Computed values

[GGA-PBEsol] CdZnTe2 (space group Pmc21): volume = 30.9 Å³/atom
[DFT-LDA] tetragonal Zr-Zn compound Zr2Zn (space group #139): volume = 19.1 Å³/atom
[HSE03+SOC] Ta2W2Mo (space group C2/m): volume = 16.5 Å³/atom
[GGA-PBEsol] orthorhombic scandium monosilicate (Sc2SiO5) (space group #36): volume = 11.4 Å³/atom
[HSE] Ti5WZn2 (space group I4/mmm): volume = 16.1 Å³/atom
[rVV10] trigonal zirconium tantalum tin sulfide (ZrTaSnS6) (space group #156), at 3 GPa: volume = 20.8 Å³/atom
[r²SCAN] tetragonal ordered Ta2.5Nb0.5C2 (space group #83): volume = 12.0 Å³/atom
[HSE] cubic Nb-V compound NbV2 (space group #227): volume = 14.8 Å³/atom